[r2SCAN+rVV10] O on Se's site in free-standing monolayer PdSe2 (pentagonal) (remark: such values missed their lab check): acceptor ionization energy (0/-1) = 1.82 eV, (0/-1) charge transition level below the CBM = -0.21 eV, (0/-1) charge transition level relative to the vacuum level = -3.79 eV
[dielectric-dependent range-separated hybrid r2SCAN] an adatom of Br on free-standing monolayer 2H-WS2 (remark: such values missed their lab check): (+1/0) charge transition level above the VBM = 0.34 eV, donor ionization energy (+1/0) = 2.58 eV, (+1/0) charge transition level relative to the vacuum level = -6.09 eV, acceptor ionization energy (0/-1) = 1.74 eV, (0/-1) charge transition level below the CBM = 1.19 eV, (0/-1) charge transition level relative to the vacuum level = -4.69 eV
[r2SCAN+rVV10] Ti on W's site beside O on Se's site in free-standing monolayer 2H-WSe2 (remark: such values missed their lab check): acceptor ionization energy (0/-1) = 0.59 eV, (0/-1) charge transition level below the CBM = 1.11 eV, (0/-1) charge transition level relative to the vacuum level = -4.75 eV, (-1/-2) charge transition level above the VBM = 1.60 eV, (-1/-2) charge transition level below the CBM = 0.11 eV, (-1/-2) charge transition level relative to the vacuum level = -3.75 eV
[G₀W₀@r2SCAN + r2SCAN relaxation energies] beta-Ga2O3 (C2/m), interstitial Mo (remark: a lower state may be missing; less sure for a partly filled d or f shell; an unsure finite-size correction; the host's gap may be too narrow; not converged with the cell's size; not checked against measurements): (+6/+5) charge transition level above the VBM = 1.09 eV
[HSE06] zinc-blende GeSi, point defect Nb_Ge (remark: less sure for a partly filled d or f shell; a charge may not be stable): (+1/0) charge transition level above the VBM = 0.14 eV, donor ionization energy (+1/0) = 0.95 eV, acceptor ionization energy (0/-1) = 0.37 eV, (0/-1) charge transition level below the CBM = 0.73 eV
[HSE06] CdI2-type HfS2, point defect Ge_S: acceptor ionization energy (0/-1) = 1.42 eV, (0/-1) charge transition level below the CBM = 0.42 eV
[r2SCAN+rVV10 + spin-orbit coupling] Mn on Mo's site beside a vacancy of Se in free-standing monolayer 2H-MoSe2 (remark: such values missed their lab check): (+1/0) charge transition level above the VBM = 0.01 eV, donor ionization energy (+1/0) = 1.45 eV, (+1/0) charge transition level relative to the vacuum level = -5.47 eV, acceptor ionization energy (0/-1) = 1.01 eV, (0/-1) charge transition level below the CBM = 0.45 eV, (0/-1) charge transition level relative to the vacuum level = -4.47 eV
[HSE06] monoclinic HfO2 (P21/c), interstitial Cu (remark: a lower state may be missing; less sure for a partly filled d or f shell; the host's gap may be too narrow; this method missed its lab check): (+3/+2) charge transition level above the VBM = 0.54 eV, (+3/+2) charge transition level below the CBM = 5.14 eV, (+2/+1) charge transition level above the VBM = 2.44 eV, (+2/+1) charge transition level below the CBM = 3.24 eV, (+1/-1) charge transition level above the VBM = 4.85 eV, (+1/-1) charge transition level below the CBM = 0.83 eV
[G₀W₀@r2SCAN + r2SCAN relaxation energies] GeSi3 (P-4m2, no. 115), point defect Ag_Si, at the 2g position of the ordered alloy, a site surrounded by 2 Si and 2 Ge atoms at 2.38 Å on average (remark: less sure for a partly filled d or f shell; not converged with the cell's size; not checked against measurements): acceptor ionization energy (0/-1) = 0.68 eV
[HSE06] B4C (Cm, no. 8), point defect H_i (remark: a lower state may be missing; the host's gap may be too narrow): (+1/-1) charge transition level above the VBM = 2.25 eV, (+1/-1) charge transition level below the CBM = 1.55 eV
[HSE06] S adatom on free-standing penta-PdS2 monolayer (remark: such values missed their lab check): acceptor ionization energy (0/-1) = 2.57 eV, (0/-1) charge transition level below the CBM = -0.39 eV, (0/-1) charge transition level relative to the vacuum level = -3.63 eV
[r2SCAN] MgO (Fm-3m, no. 225), point defect Hg_Mg, most favourable atomic arrangement for each defect charge (remark: not checked against measurements): (+1/0) charge transition level above the VBM = 0.48 eV, ∂(ε(+1/0) − E_VBM)/∂P = 7 meV/GPa, pressure coefficient of the energy separation from the (+1/0) level up to the CBM = 54 meV/GPa